Calculated properties

When magnesium incorporated on the aluminum sublattice complexed with a nitrogen vacancy defect (MgAl–VN) in 2H-aluminum nitride (charge -1, spin 1/2, about Cs symmetry, nucleus: Al with 4 N at 1.88 to 1.89 Å, 3.04 Å from the atom with the most spin) is calculated with HSE (remark: the isotropic part lacks core polarization), the principal ²⁷Al hyperfine value (smallest in size) is 16.0 MHz, the principal ²⁷Al hyperfine value (middle in size) is 16.2 MHz and the principal ²⁷Al hyperfine value (largest in size) is 20.5 MHz.
When ruthenium incorporated on the aluminum sublattice (RuAl) in alpha-alumina (space group R-3c) (charge +2, spin 3/2, about C3 symmetry, nucleus: Al with 6 O at 1.84 to 1.96 Å, 3.33 Å from the atom with the most spin, mean of 3 alike) is calculated with HSE (remark: the isotropic part lacks core polarization), the principal ²⁷Al hyperfine value (smallest in size) is 0.69 MHz, the principal ²⁷Al hyperfine value (middle in size) is 0.88 MHz and the principal ²⁷Al hyperfine value (largest in size) is 3.25 MHz.